Simulation summary

When the reaction O-Hf(C5H5)(NMe2)2* + H2O → O-Hf(C5H5)(NMe2)(OH)* + HNMe2 (co-reactant's ligand exchange; following O-H* + HfCp(NMe2)3 → O-Hf(C5H5)(NMe2)2* + HNMe2; the grafted Hf is bonded to one O and one OH of the surface) on amorphous HfO2 with a surface OH concentration of 6.7 per nm² (surface supercell of 1.19 nm²) is calculated with ωB97M-V//r2SCAN+rVV10 (remark: not checked against measurements; one patch of a glass that a learned potential made), the ΔE_ads before reaction (negative if bound) is -0.90 eV, the ΔE_rxn from the separated reactants to the separated products is -0.86 eV, the reaction energy from separated reactants to adsorbed products, before desorption is -1.66 eV and the product desorption energy is 0.80 eV.
When the MoSi2(110) surface step CH2CCH2(a) → CH2CCH(a) + H(a) (tetragonal phase, Mo/Si-terminated) is calculated with harmonic transition-state theory on r2SCAN+rVV10//rev-vdW-DF2 (remark: the same calculation in rev-vdW-DF2 missed its lab check on barriers), the lg(k_fwd/s⁻¹) at 200 °C is 7.2, the lg(k_fwd/s⁻¹) at 300 °C is 8.3, the lg(k_fwd/s⁻¹) at 400 °C is 9.1, the log10 of the reverse rate constant in s⁻¹ at 300 °C, per site at unit coverages is 8.9 and the log10 of the probability of reaction per surface impingement from the gas at 300 °C is 0.0.
We ran r2SCAN on r2SCAN+rVV10 geometries on a surface Cl atom (bonded to Si, and to C of the adsorbate; 0.1 Å above the adsorbate-free surface's top heavy atom) beside intact adsorbed CH2 on Cl–Si(100)(2×1) with one Si–Cl bond per dimer atom (0.85 nm⁻² coverage) (remark: at best metastable, as a reacted form is lower) and found that its Bader charge on Cl in the ground state is -0.37 e and its Q_Bader of Cl (final state, incl. core-hole charge) is 0.13 e.
When an H-decorated O vacancy near the Al2O3 interface on the Ga-terminated GaAs(001) surface (0.1 Å into the amorphous Al2O3 from interface 1, the upper cation-terminated (001) face of GaAs against Al2O3) is calculated with HSE (remark: one site in one model; includes a wider rearrangement of the stack; a lower structure may be missing; its depth differs with its charge; not checked against measurements), the binding energy of H referenced to interstitial H (5.5 Å into the amorphous Al2O3), Fermi energy at the VBM of GaAs, positive = bound is 0.20 eV and the hydrogen binding energy relative to the interstitial 5.5 Å inside amorphous Al2O3, with the Fermi level at the middle of the GaAs band gap (positive if bound) is 0.20 eV.
We ran r2SCAN molecular dynamics on a primary knock-on fluorine atom in aluminium fluoride (α-AlF3 structure, PKA bonded to 2 Al, 176-atom cell, T = 0 K, PKA direction [-0.81 -0.19 1 0.1], 79° off the closest bond direction, path passing 0.8 Å from the F atom 3.3 Å downstream) and found that its maximum PKA displacement at a recoil energy of 32.6 eV is 2.75 Å and its maximum PKA displacement at a recoil energy of 35.7 eV is 3.55 Å.
When intact adsorbed ZrCl4 on β-Si3N4(10-10) with 4.5 NH2 and 4.5 NH per nm² (coverage 0.76 per nm²) is calculated with r2SCAN on r2SCAN+rVV10 geometries, the adsorbate-induced vacuum level shift relative to the adsorbate-free surface is 1.64 eV.
We ran r2SCAN ΔSCF on HSE06+D3(BJ) geometries on an O atom (bonded to 4 Hf at 2.02 to 2.71 Å; 2.3 Å from the defect's centre; 4.8 Å into the amorphous HfO2 from the interface) at an O vacancy (charge 0; 5.2 Å into the amorphous HfO2 from the interface) in a stack of amorphous HfO2 film on a monolayer of WS2 (remark: atoms' shifts narrowly missed their lab check; one small model of the interface) and found that its O 1s binding energy shift with respect to the same atom without the defect is 0.06 eV.
When N on C's site at the Si core of the basal 90° Shockley partial in SiC (P63mc) (4H polytype, Burgers vector 1/3⟨1-100⟩, line along ⟨11-20⟩, glide plane (0001), core structure: glide set, with the single-period reconstruction, one defect per 12.3 Å of line) is calculated with HSE06 on r2SCAN geometries (remark: the same calculation in r2SCAN missed its lab check in Si; the clean core has a lower form, which was corrected for), the defect–dislocation binding energy at EF = EV + 0.76 eV, positive for attraction is 0.25 eV and the defect–dislocation binding energy at EF = EV + 2.61 eV, positive for attraction is 0.76 eV.
When the band of the antisymmetric Al-O stretch of O bonded to two Al and Hf (mixed with the skeletal bend at Al bonded to six O; antisymmetric Al-O stretch of OH bonded to two Al; one mode per cell) at the reacting site after the step O-H* + Hf(OMe)4 → O-Hf(OMe)3* + MeOH on (0001)-oriented α-Al2O3 with a hydroxylated surface (15.3 bridging OH sites/nm²) (simulation cell of 1.4 nm²) is calculated with GGA-PBEsol (remark: not checked against measurements; the product may have lower forms; less sure, as it couples to atoms that were held), the IR intensity per cell from the dynamic dipole normal to the surface is 42 km/mol.
When a Ga atom (bonded to 4 O; 3.96 Å from the defect) at an O vacancy holding one H (charge -1; as H on metal; the missing O was bonded to 2 In and 2 Zn; nearest metals In at 2.0 Å, Zn at 2.0 Å, In at 2.1 Å, Zn at 2.3 Å and Ga at 3.4 Å) in amorphous indium gallium zinc oxide with an atomic ratio of In:Ga:Zn = 2:1:2 is calculated with r²SCAN (remark: not checked against measurements; a learned potential made the glass; it may ionize in a larger cell; metals trap two of the electrons, and in HSE06 such forms are almost never as stable as charge +1; without the cell's charged background, about 0.2 eV higher per unit of positive charge; with the core hole its sign may differ), the Ga 1s binding energy shift in the initial-state approximation, relative to the Ga mean in the pristine film is -0.06 eV and the Ga 1s binding energy shift in the initial-state approximation, relative to the same atom without the defect is -0.03 eV.
When the reaction Co* + H(Me2amd)(g) → Co(Me2amd)* + H* (on O) (Me2amd = N,N'-dimethylacetamidinate) at a top Co atom (originally bonded to 5 O) on bare CoO(100) (1.42 nm² cell) is calculated with HSE06-D3(BJ)//r2SCAN+rVV10 (remark: not checked against measurements; a state may be metastable), the reaction energy of the ligand uptake step is -1.26 eV.
We ran LAK on r2SCAN geometries on an O atom (bonded to 3 Ga; 3.16 Å from the defect) at an O vacancy holding one H (charge +1; as H on metal; the missing O was bonded to 2 Ga and 2 Zn; nearest metals Ga at 1.7 Å, Ga at 2.2 Å, Zn at 2.5 Å, Zn at 2.5 Å and Zn at 2.9 Å) in amorphous GaZnO_x (Ga/Zn = 2/1) (remark: such values missed their lab check; a learned potential made the glass) and found that its ¹⁷O quadrupole coupling C_Q (eQV_zz/h) is 5.35 MHz.
We ran r²SCAN on a Ga atom (bonded to 5 O at 1.84 to 2.19 Å) in amorphous In-Ga-Zn oxide (In:Ga:Zn = 3:2:1) (defect-free, quenched sample 6) (remark: such values missed their lab check; a learned potential made the glass) and found that its ⁷¹Ga quadrupolar coupling constant C_Q is -24.1 MHz and its asymmetry ηQ of the quadrupole coupling tensor is 0.79.
We ran detailed balance with unit sticking on optB88-vdW//rev-vdW-DF2 on AlCpI2 adsorbed on Al-terminated D023-ZrAl3(110) (remark: the same calculation in rev-vdW-DF2 missed its lab check on binding energies; some starts fell apart, so it may be short-lived) and found that its log10 of the rate constant for desorption in s⁻¹ at 200 °C is -8.0, its log10 of the rate constant for desorption in s⁻¹ at 300 °C is -3.5 and its log10 of the rate constant for desorption in s⁻¹ at 400 °C is -0.4.
We ran r2SCAN+rVV10 on an isolated slab with 5 metal-atom layers built from bulk ferroelectric Pca21 ZrO2 in the (111) orientation (c is the polar axis, O adatoms bound as peroxide, 4 per 46 Å² on each surface) (remark: not checked against measurements) and found that its cation interlayer relaxation Δd_1,2 vs. bulk (counted from the P+ surface) is 2.0 % and its cation interlayer relaxation Δd_2,3 vs. bulk (counted from the P+ surface) is 0.4 %.
We ran HSE06 (relaxed in HSE06) on the N-for-O substitution in amorphous In-Ga oxide with 1 In to every 5 Ga (O site, d(Ga–O) = 1.84, 1.91, 1.95 Å in the defect-free cell, EF = E_CBM, chemical potentials from ½N2 and ½O2) (remark: a learned potential made the glass; not checked against measurements, and a related check on crystals missed; one site in one model) and found that its charged-state formation energy (q = +1) is 5.87 eV, its charged-state formation energy (q = 0) is 4.49 eV and its charged-state formation energy (q = -1) is 3.15 eV.
When an O atom (bonded to 1 Ga and 3 Zn at 1.87 to 2.15 Å) (the lower in coupling of 2 such) in amorphous GaZnO_x (Ga/Zn = 1/2) (undefected host, quenched structure no. 5) is calculated with HSE06 on r2SCAN geometries (remark: such values missed their lab check; a learned potential made the glass), the ¹⁷O quadrupole coupling C_Q (eQV_zz/h) is -3.63 MHz.
We ran DD-r2SCAN on a vanadium atom occupying a Zn lattice site in zinc-blende ZnS (#216) (net spin moment: 2 μB for charge +1, 3 μB for charge 0) and found that its mass-weighted lattice relaxation ΔQ between the +1 and 0 charge states is 2.47 amu^½ Å and its maximum atomic displacement between charge states +1 and 0 is 0.24 Å.
When interstitial Na in 2H-MoTe2 (P63/mmc) (in the growth that favours it most, with chemical potentials relative to the elements of -1.51 eV for Na) is calculated with r2SCAN+rVV10 with HSE06 band edges + a hydrogenic model with r2SCAN's band mass (remark: a lower state may be missing; not checked against measurements), the defect formation energy ΔHD,q (q = 0, EF = EV) is 1.94 eV.
When an extra Co atom in amorphous SiOₓ with x = 1.75 (charge +1, mean over cells) is calculated with r²SCAN (remark: not checked against measurements; the glass is a bond-switching model), the ΔE‡ for 10 Å migration from the lowest-energy site is 0.80 eV.
We ran r²SCAN on a Ga atom (bonded to 4 O; 2.66 Å from the defect) at interstitial H (charge -1; as H on metal; nearest metals Ga at 1.6 Å, Zn at 2.3 Å, Zn at 2.4 Å, Ga at 2.7 Å and Zn at 3.1 Å) in amorphous In-Ga-Zn oxide (In:Ga:Zn = 1:3:2) (remark: not checked against measurements; a learned potential made the glass; usually not the lowest form at this charge; without the cell's charged background, about 0.2 eV higher per unit of positive charge; with the core hole its sign may differ) and found that its Ga 1s binding energy shift in the initial-state approximation, relative to the Ga mean in the pristine film is 0.13 eV and its Ga 1s binding energy shift in the initial-state approximation, relative to the same atom without the defect is -0.10 eV.
We ran r2SCAN on r2SCAN+rVV10 geometries on the reaction Al-N + H2S → Al-SH + H-N of one molecule with one Al-N bond in AlN in the amorphous state (at one 1.81 Å bond picked for a low transition state and for a low product, with the attacked Al bonded to 4 N, and the leaving N to 4 Al at angles of 86°, 109° and 126° to the bond) (remark: barely checked against measurements; a learned potential made the glass; other bonds change too; probably about 0.2 eV too low, to judge by coupled cluster on molecules; the search is unsure in glasses with a metal; the attacked bond doesn't fully break) and found that its TS energy (relative to the isolated molecule and bare glass) is 2.30 eV and its ΔE‡ relative to the molecule's lowest minimum beside the bond is 0.59 eV.
We ran r2SCAN+rVV10//rev-vdW-DF2 on Ru(CH3)Cp(CO)2 adsorbed on Ru(0001) precovered with 7.5 NH per nm² (A = 1.59 nm²) (remark: the same calculation in rev-vdW-DF2 missed its lab check on clean surfaces; it may split as it lands; the layer has a lower arrangement that the search missed) and found that its E_ads − E_ads(clean surface), positive if weaker is 0.56 eV.
We ran LDA on r2SCAN+rVV10 geometries on a shorted capacitor of wurtzite Al0.86Sc0.14N (0001) between Ni(111) electrodes (8 cation planes thick, ordered alloy with zigzag chains of the rarer cation, fcc Ni strained to fit the film, abrupt single-domain model) (remark: the same calculation in HSE06 missed its lab check) and found that its conduction-band offset from the electrode Fermi level (P away from the interface) is 1.70 eV, its n-type Schottky barrier with polarisation pointing towards the interface is 1.93 eV, its Φp (P pointing away from the interface) is 1.66 eV and its hole barrier height for polarization directed toward the interface is 1.43 eV.
When HfO2:(Si,Ce) in the polar Pca2₁ phase, on 3.12% and 3.12% of cation sites respectively (mechanically free, single SQS configuration Hf30SiCeO64, uniform polarization flip, spacer layers turn polar and polar layers turn into spacers) is calculated with GGA-PBEsol (remark: not checked against measurements; another path to the same state is lower), the ΔEsw (switching barrier) is 63.1 meV per formula unit.
We ran PBEsol on r2SCAN geometries on nickel interstitial in amorphous LaAlO3 (average of the lowest-energy sites of the cells) (remark: not checked against measurements; a learned potential made the glass; charge or spin leaves the guest in some cells) and found that its (0/−1) defect level above the top of the valence band is 3.61 eV.
When the gas-phase proton-transfer reaction NiCl2 + HBr → NiBrCl + HCl is calculated with r2SCAN-D4//ωB97X-D3(BJ) (remark: the same calculation in ωB97M-V missed its lab check on transition metals' reaction enthalpies), the enthalpy of reaction at 298 K is -13.8 kJ mol⁻¹.
When a Sn atom occupying an Y lattice site (SnY) in cubic yttria (charge -2, spin 1/2, on the Y site with 6 O at a mean 2.28 Å, about C3 symmetry, nucleus: O with 4 Y at 2.25 to 2.32 Å, 5.57 Å from the atom with the most spin, mean of 3 alike) is calculated with HSE (remark: this charge is never the stable one), the ¹⁷O hyperfine coupling (Axx + Ayy + Azz)/3 is -2.24 MHz, the anisotropic part b of the ¹⁷O hyperfine interaction (A∥ = a_iso + 2b) is -0.41 MHz, the quadrupolar coupling constant χ of oxygen-17 is -0.90 MHz, the asymmetry of the EFG tensor is 0.45, the Voronoi atomic spin population ρ is 0.003 electrons and the integrated p spin density inside the atomic PAW sphere is 0.002 electrons.
When the N-Hf pair (NO–HfAl) in rhombohedral LAO (charge +2, atom: N with 1 O at 1.55 Å, 1 Al at 1.91 Å, 1 Hf at 2.13 Å and 4 La at 2.48 to 3.31 Å, part of the defect) is calculated with r²SCAN, the ground-state Bader charge of N is -1.14 e.
We ran RPBE on r2SCAN geometries on Hf impurity in Ta4N5 (#87) (chemical potentials bounded by the elemental phases or spontaneous vacancy formation, competing compounds not considered) (remark: not checked against measurements) and found that its Ta-rich equilibrium activation enthalpy of interstitial diffusion, with its most stable site as the zero of energy is 6.06 eV and its N-rich equilibrium activation enthalpy of interstitial diffusion, with its most stable site as the zero of energy is 7.83 eV.
We ran r2SCAN + transition-state theory with a kT/h prefactor on a Si₂O≡Si• defect at the SiO2/Si0.75Ge0.25(001) interface, Si0.75Ge0.25 pseudomorphic to Si (0.7 Å into the Si0.75Ge0.25 from interface 2, total charge 0, reaction: Si• + H2O → Si-OH + H) (remark: one path at one site in one model; the bonds that change differ from those named; the released atom ends up bonded, not free; only one step of a longer route, starting from an intermediate; not checked against measurements) and found that its log10 k_−1 (k_−1 in s⁻¹, reverse step, ZPE-corrected) at 125 °C is 0.4 and its log10 k_−1 (k_−1 in s⁻¹, reverse step, ZPE-corrected) at 400 °C is 5.7.
When a Pb atom occupying a Cd lattice site (PbCd) in sphalerite-type cadmium telluride is calculated with HSE (remark: spin-orbit coupling matters here, and is left out; a charge may not be stable), the (+2/+1) defect level above the top of the valence band is 0.07 eV and the (+2/+1) defect level below the bottom of the conduction band is 1.51 eV.